compound & space group & theory & result \\
\hline
La2InTe & Pmmm, orthorhombic & r²SCAN+rVV10 & shortest La–In bond length 3.26 angstrom; shortest La–Te bond length 3.26 angstrom \\
C18H20Au2N8 & P-1, triclinic & r²SCAN+rVV10 & average Bader volume of Au 28.8 Å3; average Bader volume of C 9.4 Å3; average Bader volume of N 16.9 Å3; average Bader volume of H 5.3 Å3 \\
C2H8Hg3NSb3Se8 & Aem2, orthorhombic & r²SCAN + SOC & spin-splitting energy ΔE (VB) 83 meV; spin-orbit-induced spin splitting in the conduction band 6 meV \\
Rb3ScAs2 & Ibam, orthorhombic & DFT (r2SCAN) & r2SCAN Eg w/o SOC 1.05 eV \\
K2HfS3 & Cmcm, orthorhombic & r²SCAN+rVV10 shifted to the HSE06 gap & refractive index in the long-wavelength limit 2.08; electronic contribution to the dielectric constant 4.33; refractive index at a wavelength of 589 nm 2.20; long-wavelength refractive-index anisotropy 0.135; birefringence at 589 nm 0.226; direct absorption onset at α = 1 μm⁻¹ 2.80 eV \\
Li4NiSeO6 & C2 & r²SCAN+U & m*h,b 3.0 m_e; mh* at 9° from [101] 3.2 m_e; mh* at 9° from [10−1] 13 m_e \\
ZrW14Mo & Cmmm, orthorhombic & DFT (r2SCAN) & N(EF) 0.38 per eV per atom \\
RbRuBrCl6 & P1 & r²SCAN+rVV10 shifted to the HSE06 gap & refractive index in the long-wavelength limit 2.14; electronic contribution to the dielectric constant 4.59; refractive index at a wavelength of 589 nm 2.29; long-wavelength refractive-index anisotropy 0.567; birefringence at 589 nm 0.646; direct absorption onset at α = 1 μm⁻¹ 1.72 eV \\
ordered RbCuSe0.5S0.5 & Amm2, orthorhombic & r²SCAN+rVV10 & formation enthalpy -0.82 eV per atom \\
K3Tl4AgCl8 & R-3m, rhombohedral & r²SCAN+rVV10 & average partial charge on potassium by Bader partitioning 0.84 e; average partial charge on thallium by Bader partitioning 0.72 e; average partial charge on silver by Bader partitioning 0.63 e; average partial charge on chlorine by Bader partitioning -0.75 e \\
ordered MgSe0.2S0.8 & I4/mmm, tetragonal & GW (G0W0@r²SCAN) & theoretical band gap 4.46 eV \\
PdTeSe2 & P2/c, monoclinic & DFT (r2SCAN) & shortest Pd–Se bond length 2.50 angstrom; shortest Te–Se bond length 2.85 angstrom \\
A-site-ordered perovskite DyCu3Mn4O12 & - & r²SCAN+U & color coordinate L* 55; a* coordinate in CIELAB color space 4; yellowness (b*) -8; metric chroma C*ab 9 \\
BaAgAl2 & R-3m & DFT (r2SCAN) & Re εr at 633 nm wavelength 0.76; imaginary part of the dielectric constant at a wavelength of 633 nm 9.9 \\
CrO2Cl2 & P21 & r²SCAN + SOC & spin-splitting energy ΔE (VB) 4 meV; α (VB spin splitting) 0.08 eV Å; spin-orbit-induced spin splitting in the conduction band 0.00 meV \\
Ca3ScSn12 & P4/mmm, tetragonal & DFT (r2SCAN) & Sc 3d electron count per atom (filled states) 1.9; centroid of the occupied Sc 3d PDOS (EF = 0) -2.03 eV; Sn 5s electron count per atom (filled states) 1.6; centroid of the occupied Sn 5s PDOS (EF = 0) -6.97 eV; Sn 5p electron count per atom (filled states) 2.7; centroid of the occupied Sn 5p PDOS (EF = 0) -3.08 eV \\
BaRhSn4 & Cmcm & DFT (r2SCAN) & shortest Rh–Sn bond length 2.60 angstrom; shortest Sn–Sn bond length 3.05 angstrom; shortest Ba–Sn bond length 3.41 angstrom \\
CaSbAs & Cmcm, orthorhombic & r²SCAN+rVV10 & color coordinate L* 81; a* coordinate in CIELAB color space -2; yellowness (b*) 13; metric chroma C*ab 13 \\
Mg4TiTa3N8 & R-3m, rhombohedral & DFT (r2SCAN) & formation enthalpy -1.36 eV per atom \\
C14H28N2O4 & P-1, triclinic & r²SCAN+rVV10 & C 2p electron count per atom (filled states) 2.9; C 2p-band center vs. VBM (occupied states) -4.24 eV; H 1s electron count per atom (filled states) 0.7; H 1s-band center vs. VBM (occupied states) -4.87 eV; O 2p electron count per atom (filled states) 4.7; O 2p-band center vs. VBM (occupied states) -2.25 eV \\
RbKCeCl6 & P-31c, trigonal & hybrid DFT (HSE06) & theoretical band gap 3.26 eV \\
ordered Na0.5Li1.5USe3 & C2/m, monoclinic & DFT (r2SCAN) & total magnetic moment per atom 0.33 Bohr magnetons per atom \\
Mg4Sb2O & I4/mmm, tetragonal & DFT (r2SCAN) & basal-plane hole effective mass 0.71 m_e; mh* (∥ c) 0.19 m_e \\
Ca2Pd5Pt5 & Pmmm, orthorhombic & DFT (r2SCAN) & Re εr at 633 nm wavelength -12; imaginary part of the dielectric constant at a wavelength of 633 nm 21 \\